Simulation summary

When Sn at an interstitial site (Sn_i) in quartz-type GeO2 (in the lowest form on its migration path) is calculated with GGA-PBEsol (remark: depends on the cell's size; a rival form or path lies close; not checked against measurements), the Ω_rel for q = +4 with E_F at the valence-band maximum is -17.9 Å^3 and the relaxation volume for q = +4, E_F at the CBM is 2.1 Å^3.
We ran r2SCAN meta-GGA on F at an interstitial site (F_i) in Aurivillius-phase SrBi2Ta2O9 in #36 (remark: the guest may have taken a host atom's site; this charge state isn't settled) and found that its d_min(F–Ta), q = +5 is 2.01 Å.
We ran r2SCAN meta-GGA on GeTe in #160 (polar rhombohedral structure, in tension along [2-1-13], other stresses relaxed) and found that its volume change at 1% tensile strain is 0.7 %, its volume change at 2.5% tensile strain is 1.7 %, its volume change at 5% tensile strain is 3.5 %, its volume change at 7.5% tensile strain is 5.2 %, its volume change at 8.8% tensile strain is 6.1 % and its volume change at 9.4% tensile strain is 6.6 %.
When the transition state of the gas-phase protolysis NbH3Cp2 + HCl → NbH2Cp2Cl + H2 (singlet path) is calculated with ωB97X-D3(BJ), the length of the forming H–H bond is 0.78 Å and the Mayer bond index of the incipient H–H bond is 0.81.
When the ligand transfer F* + Al(C2H5)3 → C2H5* + AlF(C2H5)2, which hands C2H5 to a top Zr atom (originally bonded to 6 F) on β-ZrF4 (-111) facet (1.80 nm² cell) is calculated with RPBE//r²SCAN+rVV10 (remark: not checked against measurements), the E_ads of the reactant prior to reaction (more negative = stronger binding) is 0.29 eV, the ΔE_rxn (separated reactants → separated products) is 0.43 eV, the energy of reaction from the isolated reactants to the adsorbed products, without desorption is 0.59 eV and the E_des of the gaseous product is -0.15 eV.
We ran harmonic transition-state theory on r²SCAN+rVV10//rev-vdW-DF2 on the reaction TaI5* + Al* → TaI4* + AlI* on Al-terminated Al3Ta(110) precovered with 17.2 Al per nm² (1.4 nm² cell) (remark: the same calculation in rev-vdW-DF2 missed its lab check on clean surfaces' barriers; the surface itself rearranges; close to its periodic image, so may depend on the cell's size; the barrier may be too low, as DFT didn't follow the whole path; a lower minimum lies just before the saddle; DFT didn't follow the whole path; may be too fast, as any rise to the separated fragments isn't counted) and found that its lg(k_f/s⁻¹) at 200 °C, site-normalised, unit coverages is 10.7, its lg(k_f/s⁻¹) at 300 °C, site-normalised, unit coverages is 11.0 and its lg(k_f/s⁻¹) at 400 °C, site-normalised, unit coverages is 11.3.
When HI on the (111) surface of platinum is calculated with optB88-vdW//rev-vdW-DF2 (remark: the same calculation in rev-vdW-DF2 missed its lab check; some starts fell apart, so it may be short-lived), the adsorption energy (negative values indicate binding) is -0.72 eV.
When the F-vacancy pair (FO–VHf) in zircon-type HfSiO4 (charge -3) is calculated with r2SCAN meta-GGA (remark: such values missed their lab check, which had only other elements; the frozen core may make Hf's shifts 10 to 20% too large), the defect-induced change in the 4f binding energy of one hafnium atom 2.9 Å from the center of the defect (initial-state model, relative to the perfect crystal) is -0.76 eV.
We ran r2SCAN meta-GGA on Cl diffusion in the Σ9 symmetric tilt grain boundary of fcc Rh with (114) boundary plane and [1-10] tilt axis (remark: this method missed its lab check) and found that its energy of the segregated solute minus that at its most stable site in bulk Rh is -0.95 eV.
We ran HSE06 on r²SCAN geometries on 90° Shockley partial dislocation with an Al interstitial in Si in #227 (Burgers vector 1/6⟨112⟩, line along ⟨110⟩, glide plane (111), core structure: glide set, with the single-period reconstruction, one defect per 15.4 Å of line) (remark: not checked against measurements) and found that its lowest-formation-energy charge state in the dislocation core, E_F at midgap is 1 e, its most stable charge state in the bulk with the Fermi level at mid-gap is 1 e, its (+1/0) transition level above the bulk valence band maximum for the defect at the dislocation core is 0.59 eV, its (0/-1) transition level above the bulk valence band maximum for the defect at the dislocation core is 0.72 eV and its ε(+2/+1) − E_VBM in the bulk is 0.22 eV.
When a vacuum-separated HfO2 (112) slab containing 8 cation planes and constructed from the tetragonal structure (space group P42/nmc) (indexed on a 3.6 × 3.6 × 5.2 Å cell, with 3 HCl taken up on each face per 36 Å² cell) is calculated with r²SCAN+rVV10 (remark: not checked against measurements; it may have no barrier to the lower form; sensitive to the arrangement of H; only metastable; the k-mesh can miss a band edge), the ionization potential (IP) at the face with the higher vacuum level is 8.09 eV, the ionisation potential referenced to the lower of the two faces' vacuum levels is 7.93 eV, the EA (higher-vacuum-level surface) is 4.02 eV and the depth of the conduction band minimum below the lower of the two surface vacuum levels is 3.86 eV.
When the Ti-vacancy pair (TiZr–VO) in m-ZrO2 (charge 0, spin 1, on the O site with 3 Zr at a mean 2.09 Å, about C1 symmetry, nucleus: Ti with 6 O at 2.04 to 2.28 Å, part of the defect and with the most spin) is calculated with PBEsol on HSE06 geometries, the net spin within the atom's Voronoi cell is 1.152 electrons.
When a Zn atom (bonded to 5 O at 1.86 to 2.26 Å) in amorphous Ga-Zn oxide (Ga:Zn = 1:1) (defect-free, quenched sample 8) is calculated with r²SCAN with semicore states (remark: such values missed their lab check; a learned potential made the glass; the sign means little, as η is near 1), the nuclear quadrupole coupling constant C_Q of ⁶⁷Zn is 25.1 MHz.
We ran LAK with a full core hole on r²SCAN geometries on an O atom (neighbours Ga at 1.83 Å (which has 5 O), Zn at 1.90 Å (4 O), Zn at 1.91 Å (4 O)) in low-density a-InGaZnO4 (ρ = 5.53 g/cm³) (defect-free, quenched sample 7, 1 eV broadening, energy scale calibrated to ZnO's measured peak) (remark: not checked against measurements; a learned potential made the glass) and found that its oxygen K-edge photoabsorption cross section at peak 1 of 3 is 1.01 Mb, its peak absorption cross section at the oxygen K edge (2nd peak out of 3) is 0.86 Mb and its σ_abs at the 3rd of 3 O K-edge peaks is 0.59 Mb.
When an In atom (neighbours O at 2.09, 2.16, 2.18, 2.21 and 2.29 Å; H at 1.92 Å; nearest metal In at 3.15 Å; 1.92 Å from the defect) at an O vacancy holding two H (charge +2; as one H on metal and a hydroxyl; the missing O was bonded to 3 In and 1 Ga; nearest metals In at 2.1 Å, Ga at 2.2 Å, In at 2.2 Å, In at 2.5 Å and In at 3.4 Å) in In-Ga-O in the amorphous phase (In:Ga at. ratio 3:1) is calculated with r2SCAN meta-GGA (remark: not checked against measurements; a learned potential made the glass; without the cell's charged background, about 0.2 eV higher per unit of positive charge; with the core hole its sign may differ), the initial-state In 1s binding energy relative to the average for indium in the defect-free film is 0.16 eV and the initial-state indium 1s core-electron binding energy minus that of the same atom without the defect is 0.45 eV.
When an O atom (bonded to 2 Ga and 1 Zn; 2.28 Å from the defect) at interstitial H (charge +1; as a hydroxyl; nearest metals Ga at 2.4 Å, Ga at 2.4 Å, Ga at 2.8 Å, Ga at 3.0 Å and Ga at 3.1 Å) in Ga-Zn-O in the amorphous phase (Ga:Zn at. ratio 5:1) is calculated with r2SCAN meta-GGA (remark: not checked against measurements; a learned potential made the glass; without the cell's charged background, about 0.2 eV higher per unit of positive charge; with the core hole its sign may differ), the initial-state O 1s binding energy relative to the average for oxygen in the defect-free film is -0.12 eV and the initial-state oxygen 1s core-electron binding energy minus that of the same atom without the defect is 0.25 eV.
We ran HSE06-D3(BJ)//r²SCAN+rVV10 on the reaction C2H5* → C2H5(g) (desorption of a radical) at a surface Ga atom on otherwise clean mixed-dimer GaP(001)-(2×4) surface (a neighbouring P bears nothing, 2.36 nm² cell) (remark: not checked against measurements) and found that its energy change on desorption is 1.21 eV.
When Si3Ge:Tl (P-4m2, [Tl] = 3.8×10²⁰ cm⁻³, 1.04% of Si sites) (ordered alloy, periodic array of neutral dopants, site beside 2 Si and 2 Ge, at the undoped r2SCAN lattice, site symmetry mm2, no spin-orbit coupling) is calculated with r2SCAN meta-GGA (remark: the same calculation in HSE06 missed its lab check; another form is close in energy, and other methods may prefer it), the calculated band gap change of the undoped host at the same hole concentration in a jellium background is 0.008 eV, the Drude effective mass of the pure host with as many valence-band holes on a homogeneous negative background is 0.324 m_e and the ħω_p (unscreened, undoped host with jellium background, equal hole density) is 1.27 eV.
When a Ga atom (bonded to 5 O; 3.50 Å from the defect) at interstitial H (charge -1; as H on metal; nearest metals Ga at 1.6 Å, In at 2.0 Å, In at 3.3 Å, Ga at 3.4 Å and Ga at 3.5 Å) in amorphous In-Ga oxide (In:Ga = 1:5) is calculated with r2SCAN meta-GGA (remark: not checked against measurements; a learned potential made the glass; usually not the lowest form at this charge; without the cell's charged background, about 0.2 eV higher per unit of positive charge; with the core hole its sign may differ), the initial-state Ga 1s binding energy relative to the average for gallium in the defect-free film is -0.36 eV and the initial-state gallium 1s core-electron binding energy minus that of the same atom without the defect is 0.08 eV.
When a Zn atom (bonded to 4 O; 2.85 Å from the defect) at an O vacancy holding one H (charge +1; as H on metal; the missing O was bonded to 2 In and 2 Zn; nearest metals In at 1.8 Å, In at 2.1 Å, Zn at 2.4 Å, Zn at 2.7 Å and Zn at 2.9 Å) in amorphous 5:1:6 indium-gallium-zinc oxide is calculated with HSE06 on r²SCAN geometries (remark: such values missed their lab check; a learned potential made the glass; includes a lasting rearrangement of the glass; the sign means little, as η is near 1), the nuclear quadrupole coupling constant C_Q of ⁶⁷Zn is 13.6 MHz.
We ran r²SCAN+rVV10 on an MFM capacitor of wurtzite-structure Al0.67Sc0.33N (0001) on Pt(111) and under Au(111), with the electrodes shorted (8 cation planes thick, ordered alloy with zigzag chains of the rarer cation, fcc Pt and fcc Au strained to fit the film, abrupt single-domain model, polarized away from the top interface, planes counted from the interface that the polarization points away from) (remark: not checked against measurements) and found that its layer-resolved density of states at E_F for cation layer 1 is 0.0095 per eV per cation, its layer-resolved density of states at E_F for cation layer 2 is 0.0058 per eV per cation, its layer-resolved density of states at E_F for cation layer 3 is 0.00068 per eV per cation, its layer-resolved density of states at E_F for cation layer 4 is 0.00021 per eV per cation, its layer-resolved density of states at E_F for cation layer 5 is 0.00048 per eV per cation and its layer-resolved density of states at E_F for cation layer 6 is 0.0011 per eV per cation.
We ran HSE06 hybrid DFT on B on C's site next to interstitial F in 4H-SiC in P63mc (4H polytype, charge -1, spin 1/2, on the quasi-cubic site of C, about Cs symmetry, nucleus: C with 4 Si at 1.86 to 1.93 Å, 4.49 Å from the atom with the most spin) (remark: this charge is never the stable one) and found that its isotropic ¹³C hyperfine coupling constant is 3.89 MHz, its anisotropic ¹³C HFC A_aniso (A∥ = A_iso + 2A_aniso) is 1.70 MHz, its net spin within the atom's Voronoi cell is 0.013 electrons, its spin-up minus spin-down s occupation in the atom's PAW sphere is 0.001 electrons and its net p-electron spin within the atom's projector augmented-wave sphere is 0.008 electrons.
We ran binary-encounter-Bethe (BEB) theory on G0W0 levels//ωB97X-D3(BJ) on gaseous Si(vinyl)Cl (name: chloro(vinyl)silicon) (remark: not checked against measurements) and found that its Maxwellian EII rate coefficient at kT_e = 2 eV is 4.4e-16 m³/s, its Maxwellian EII rate coefficient at kT_e = 3 eV is 3.3e-15 m³/s, its Maxwellian EII rate coefficient at kT_e = 5 eV is 2e-14 m³/s and its Maxwellian EII rate coefficient at kT_e = 10 eV is 9.5e-14 m³/s.
When the band of the O-H stretch of hydrogen-bonded OH bonded to Si (one mode per cell) at the reacting site after the step Hf-O-H* + Ti(OMe)4 → Hf-O-Ti(OMe)3* + MeOH (earlier: HfCl4 binds at O-H and loses Cl as HCl, then H2O replaces the grafted group's Cl with OH, releasing HCl (three times)) on α-cristobalite SiO2(101) with a single-silanol density of 4.9 nm⁻² (1.6 nm² cell) is calculated with GGA-PBEsol (remark: not checked against measurements; the product may have lower forms), the integrated IR absorption intensity per cell, polarised along the surface normal is 440 km/mol.
We ran TASK on r²SCAN geometries on ZnO (P63mc) with Mo on 1.39% of the Zn sites (5.9×10²⁰ cm⁻³) (periodic array of neutral dopants, at the undoped r2SCAN lattice, site symmetry 3m, no spin-orbit coupling) (remark: not checked against measurements; one dopant per cell can't show mixed charge states) and found that its number of conduction-band electrons per donor is 2.
We ran HSE06 ΔSCF on an N atom (bonded to 4 Ga at 1.86 to 2.01 Å; 3.2 Å from the defect's centre; 6.1 Å into the GaN from the interface at the N face (000-1) of GaN) at an N vacancy (charge +3; 6.2 Å into the GaN from the interface at the N face (000-1) of GaN) in a stack of Al0.25Ga0.75N grown pseudomorphically on GaN(0001) (remark: atoms' shifts narrowly missed their lab check; one small model of the interface; the alloy is an ordered stand-in) and found that its N 1s core-level shift relative to the same atom in the defect-free structure is 1.30 eV.
We ran HSE06 ΔSCF on r²SCAN+rVV10 geometries on a C atom (in C12H31MoN4; bonded to 3 H and C; one of 6 alike) of reacted Mo(NtBu)2(NMe2)2 (turned into C12H31MoN4 (with H from the slab, on O)) on am-Al2O3 with a surface OH concentration of 7.2 per nm² (coverage 0.45 per nm²) (remark: its lab check passed, but had no case like this; one small patch, and a learned potential made the glass; the surface is metastable, as it has a lower form; other products may be lower) and found that its C 1s BE (vs. E_vac of the adsorbate-free surface, one-point calibration to experiment) is 290.45 eV.
We ran r²SCAN+rVV10//rev-vdW-DF2 on the reaction Al(CH3)3* + ZrBr4* → Al(CH3)3Br* + ZrBr3* on Al-terminated D023-ZrAl3(110) (remark: this method puts whole depositions too far uphill) and found that its ΔE_rxn (species adsorbed separately) is 1.32 eV.
We ran RPBE on SnO2 in #136 (rutile-type structure, in shear on (110) along [001], other stresses relaxed) and found that its τ_true(γ = 1.4%) is 1.13 GPa, its τ_true(γ = 3.5%) is 2.81 GPa, its τ_true(γ = 7%) is 5.56 GPa, its τ_true(γ = 10.5%) is 8.19 GPa, its τ_true(γ = 14%) is 10.6 GPa and its τ_true(γ = 17.5%) is 12.7 GPa.
When the gas-phase reaction SiH2I2 + PH3 → PH2SiHI2 + H2 is calculated with transition-state theory with Eckart tunneling on CCSD(T)//ωB97X-D3(BJ) (remark: the same calculation in ωB97M-V missed its lab check on rates; its basis overbinds saddles with such heavy atoms, so the barrier is probably too low), the log₁₀ of the rate coefficient in cm³ molecule⁻¹ s⁻¹ at 100 °C in the high-pressure limit is -45.0, the log₁₀ of the rate coefficient in cm³ molecule⁻¹ s⁻¹ at 200 °C in the high-pressure limit is -38.6, the log₁₀ of the rate coefficient in cm³ molecule⁻¹ s⁻¹ at 300 °C in the high-pressure limit is -34.3 and the log₁₀ of the rate coefficient in cm³ molecule⁻¹ s⁻¹ at 400 °C in the high-pressure limit is -31.1.
We ran HSE06 hybrid DFT on a Sr atom occupying a Si lattice site (SrSi) in Si2ON2 in #36 (with the pure elements as reservoirs) (remark: not checked against measurements) and found that its formation energy at the VBM for charge state 0 is 7.16 eV.
We ran r²SCAN+rVV10 on the etch step (*F)(*NH)AlF2 → the surface without it + AlF3(g) (AlF3 leaving; once the site has reacted with 3 HF) on adsorbate-free AlN(10-10) (0.93 nm² cell) (remark: the initial surface has a lower form) and found that its zero-point vibrational energy correction to the reaction energy, products at infinite separation is -0.07 eV.